First-principles data

When GaHfAs2F (P-6m2) is calculated with PET-MAD-S 1.6 (machine-learned potential), the formation energy is -1.01 eV/atom.

When ordered K<sub>0.5</sub>Li<sub>0.5</sub>TaO<sub>3</sub> (R32) is calculated with HSE06@PBE, the computed band gap is 4.38 eV.

We ran PET-MAD-S 1.6 (machine-learned potential) on Cs3IBr2 (P-6m2) and found that its formation energy is -2.03 eV/atom.

We ran r2SCAN on Al3 B1 N6 Sc2 (P3m1) and found that its hole mass (harmonic mean over directions) is 1.466 m_e.

We ran optB88-vdW on ordered Zr<sub>0.75</sub>Ti<sub>0.25</sub>C (Pm-3m) (in the HfZr<sub>3</sub>C<sub>4</sub> lattice) (remark: doubtful) and found that its density of states within about 0.2 eV of the Fermi level is 0.142 states/eV per atom.

We ran PBEsol on TiO<sub>2</sub>(B) and found that its formation energy is -3.15 eV/atom. When TiO2 (phase not stated) is measured, the formation enthalpy is -944.7 kJ/mol (298 K).

We ran MACE-MPA-0 (machine-learned potential) on Nb1 O6 Sc1 Sr2 (Amm2) and found that its volume is 14.0 Å³/atom.

We ran PBEsol on Al2 La1 O6 Y1 (P4/mmm) (at p = 20 GPa) and found that its computed smallest direct gap is 3.506 eV.